DFT results

We ran r²SCAN on HSE06 geometries on B on Mg's site next to Na on Mg's site in MgO (space group Fm-3m) (charge +1, spin 1/2, about C1 symmetry, nucleus: Mg with 6 O at 2.02 to 2.15 Å, 2.02 Å from the atom with the most spin) (remark: the isotropic part lacks core polarization) and found that its isotropic hyperfine constant a(²⁵Mg) is 3.03 MHz and its axial component b of the ²⁵Mg hyperfine tensor (A$_∥$ = A$_{iso}$ + 2b) is -0.28 MHz.
We ran DD-PBE0 on HSE06 geometries on the Mg–Mg complex (Mg$_{Al}$–Mg$_{Al}$) in aluminum nitride (AlN) (charge -1, spin 1/2, about Cs symmetry, nucleus: Mg with 4 N at 2.00 to 2.07 Å, part of the defect, 2.07 Å from the atom with the most spin) (remark: the isotropic part lacks core polarization) and found that its isotropic hyperfine constant a(²⁵Mg) is 4.59 MHz and its axial component b of the ²⁵Mg hyperfine tensor (A$_∥$ = A$_{iso}$ + 2b) is -1.20 MHz.
When Ge on Al's site next to Mg on Al's site in α-Al2O3 (space group R-3c) (charge +1, spin 1/2, about C1 symmetry, nucleus: Mg with 6 O at 1.93 to 2.11 Å, part of the defect, 2.01 Å from the atom with the most spin) is calculated with r²SCAN on HSE06 geometries (remark: HSE06, which gave the structure, may spread the hole too far; the isotropic part lacks core polarization), the isotropic hyperfine constant a(²⁵Mg) is 2.18 MHz and the axial component b of the ²⁵Mg hyperfine tensor (A$_∥$ = A$_{iso}$ + 2b) is -0.40 MHz.
When Mg at an interstitial site (Mg$_{i}$) in silicon (Si) (charge +1, spin 1/2, about Td symmetry, nucleus: Mg with 10 Si at 2.50 to 2.78 Å, part of the defect and with the most spin) is calculated with PBEsol on HSE06 geometries (remark: probably depends on the cell's size; sensitive to the k-mesh; the isotropic part lacks core polarization), the isotropic hyperfine constant a(²⁵Mg) is -79.3 MHz and the axial component b of the ²⁵Mg hyperfine tensor (A$_∥$ = A$_{iso}$ + 2b) is 0.00 MHz.
When Be on C's site next to Mg on C's site in C (space group Fd-3m) (charge 0, spin 1, about C3v symmetry, nucleus: Mg with 1 Be at 1.90 Å and 6 C at 2.00 to 2.18 Å, part of the defect, 2.0 Å from the atom with the most spin) is calculated with r²SCAN on HSE06 geometries (remark: the isotropic part lacks core polarization), the isotropic hyperfine constant a(²⁵Mg) is 9.02 MHz and the axial component b of the ²⁵Mg hyperfine tensor (A$_∥$ = A$_{iso}$ + 2b) is 1.41 MHz.
We ran PBEsol on HSE06 geometries on the Mg–Mg complex (Mg$_{Ga}$–Mg$_{Ga}$) in gallium phosphide (GaP) (charge -1, spin 1/2, about C2v symmetry, nucleus: Mg with 4 P at 2.45 to 2.49 Å, part of the defect, 2.49 Å from the atom with the most spin, mean of 2 alike) (remark: probably depends on the cell's size; the isotropic part lacks core polarization) and found that its isotropic hyperfine constant a(²⁵Mg) is 0.82 MHz and its axial component b of the ²⁵Mg hyperfine tensor (A$_∥$ = A$_{iso}$ + 2b) is -0.64 MHz.
When the K–Mg complex (K$_{i}$–Mg$_{Si}$) in low quartz (silica) (charge 0, spin 1/2, about C1 symmetry, nucleus: Mg with 4 O at 1.82 to 2.03 Å, part of the defect, 1.88 Å from the atom with the most spin) is calculated with HSE06 hybrid DFT (remark: HSE06, which gave the structure, may spread the hole too far; the isotropic part lacks core polarization), the isotropic hyperfine constant a(²⁵Mg) is 3.92 MHz and the axial component b of the ²⁵Mg hyperfine tensor (A$_∥$ = A$_{iso}$ + 2b) is -0.24 MHz.
When the Ti–Mg complex (Ti$_{Si}$–Mg$_{Si}$) in 4H-silicon carbide (space group P6$_3$mc) (4H polytype, charge 0, spin 1, on the quasi-cubic site of Si and the quasi-cubic site of Si, about C1 symmetry, nucleus: Mg with 4 C at 2.04 to 2.14 Å, part of the defect, 2.14 Å from the atom with the most spin) is calculated with r²SCAN on HSE06 geometries (remark: the ground state is unsure; the isotropic part lacks core polarization), the isotropic hyperfine constant a(²⁵Mg) is 4.72 MHz and the axial component b of the ²⁵Mg hyperfine tensor (A$_∥$ = A$_{iso}$ + 2b) is 1.61 MHz.